DFT results

interstitial O at the coincidence interface of Al-terminated θ-CuAl2(001) with O-terminated α-quartz SiO2(0001), one solute atom per 1.08 nm², matched at 3:5 surface cells, rotated by 15°, SiO2 strained by 3.5% and -0.4% by DFT-PBEsol (remark: not checked against measurements; an idealized interface, with no sites tried inside the SiO2; the partner has distorted) => E_seg,min (bulk interstitial reference in CuAl2, negative = bound) -1.01 eV
low-density amorphous InGaZnO4 (5.24 g/cm³), O vacancy (charge +1; the missing O was bonded to 1 Ga and 2 Zn; nearest metals Ga at 1.9 Å, Zn at 2.3 Å, Zn at 2.3 Å, Zn at 3.1 Å and In at 3.7 Å) by LAK on r2SCAN geometries (remark: not checked against measurements; a learned potential made the glass; this form is never the stable one in HSE06) => standard deviation of the full EPR spectrum due to In, Ga and H hyperfine splittings 115.1 mT, second-moment width √M2 of the full In, Ga and H ESR hyperfine envelope omitting the nucleus with the largest share of M2 15.6 mT, spin PR (fraction of the ~170-atom supercell) 0.029
amorphous Si2N2O with 1.7 NH2, 3.4 OH and 3.4 NH per nm², reaction N-H* + Si3H8 → N-SiH2(SiH3)* + SiH4, 1.18 nm² cell, gas at 10 Pa by transition-state theory on optB88-vdW//r2SCAN+rVV10 (remark: r2SCAN+rVV10 missed its lab check on sticking probabilities; its edge-sharing tetrahedra may be unusually reactive; one patch of a glass that a learned potential made; the slab has a lower form; with estimated vibrations) => log10 of the rate constant from the adsorbed state in s⁻¹ at 250 °C -3.8
Zn + Y system (two neutral atoms in free space), unrestricted formalism, lowest electronic state obtained by scalar-relativistic r2SCAN => 2M_S at R = 1.2 Å 3, 2M_S at R = 1.3 Å 3, 2M_S at R = 1.4 Å 3, 2M_S at R = 1.5 Å 3, 2M_S at R = 1.6 Å 3, 2M_S at R = 1.8 Å 3
CO adsorbed on bare Cu2O(111), coverage 0.81 per nm², intact by r2SCAN+rVV10 (remark: distant slab atoms move, so it may depend on the cell's size; the surface is metastable, as it has a lower form) => adsorption energy E_ads (negative = exothermic) -1.59 eV
clean TiN (100) facet, reaction Ru(EtCp)2 → C14H17Ru* + H* (by C-H scission, on the surface's metal atoms; Ru(EtCp)2 = bis(ethylcyclopentadienyl)ruthenium) at a full inhibitor layer of trimethoxy(phenyl)silane (bound by SiPh(OMe)3 → SiC8H11O2* + CH3O*; 1.1 per nm²), less one molecule per cell,, lateral cell area 1.78 nm², under 10 Pa of gas by transition-state theory on r2SCAN+rVV10 (remark: not checked against measurements; assumes that the H is carried off; from a constrained structure, not a true saddle; other bonds change too; with estimated vibrations) => log10 of the net rate per site in s⁻¹ at 150 °C, ignoring competing reactions 2.1, log10 of the net rate per site in s⁻¹ at 250 °C, ignoring competing reactions 1.7, log10 of the net rate per site in s⁻¹ at 350 °C, ignoring competing reactions 1.3
wurtzite GaN co-doped with Zn (8.33% of cation sites) and Ti (8.33% of cation sites), cell and ions relaxed to zero stress, one Ga40Zn4Ti4N48 SQS cell, single ferroelectric domain by DFT-HSE06 (remark: not checked against measurements) => elastic tensor component C11 341 GPa, elastic tensor component C12 136 GPa, elastic tensor component C13 104 GPa, elastic tensor component C33 354 GPa, elastic tensor component C44 91 GPa
the reaction chain-C6* → CCCC* + C2* on Si-terminated PtSi(011) (axes b < a < c), chain-C6: a chain of bare carbon atoms by rev-vdW-DF2 => C–C distance at the transition state (breaking bond) 2.12 Å, rigid-slab imaginary frequency at the first-order saddle point, given as a positive number 324 cm-1, q_Bader(ads) at the TS -2.63 e, zero-point energy correction to the forward activation energy -0.09 eV
AlHI2 adsorbed on the Al/Sc-terminated Al3Sc(111) surface by rev-vdW-DF2 (remark: some starts fell apart, so it may be short-lived) => shortest bond from adsorbate Al to surface Al 2.65 Å, smallest bond length between Al of the adsorbate and Sc of the surface 3.08 Å, smallest bond length between I of the adsorbate and Sc of the surface 3.00 Å, smallest bond length between I of the adsorbate and Al of the surface 3.21 Å, intra-adsorbate Al–H bond length 1.59 Å, maximum Al–I bond distance in the adsorbate 2.83 Å
loss of Cl⁻ from PtCl(CO)2 on gas-phase electron attachment to leave neutral Pt(CO)2 by B2GP-PLYP-D3(BJ)//ωB97X-D3(BJ) (remark: not checked against measurements) => thermodynamic threshold energy at 0 K -1.59 eV
Fe-doped tetragonal (P42/nmc) Hf0.5Zr0.5O2 with Fe on 6.25% of cation sites and compensating vacancies on 1.56% of O sites, unstressed, disorder represented by a single Hf15Zr15Fe2O63 quasirandom cell by DFT-PBEsol (remark: the same calculation in r2SCAN+rVV10 missed its lab check; the cell is held, and may deform if free; linear only in small fields; functionals disagree widely) => mean static k value at fixed strain 50.3, minimum principal static dielectric constant (clamped, constant strain) 21.2, intermediate principal static κ at fixed strain 57.6, maximum principal value of the clamped static dielectric tensor (constant strain) 72.2
freestanding HfO2 membrane with (-101) faces and 4 cation layers, derived from the monoclinic P21/c polymorph, uncovered surfaces by r2SCAN+rVV10 (remark: not checked against measurements; the film left that phase as it relaxed, and what it became depends on the search; the k-mesh can miss a band edge) => IP (average of both sides) 6.74 eV, E_vac − E_CBM averaged over both faces 2.02 eV, calculated band gap (counting any surface states) 4.7 eV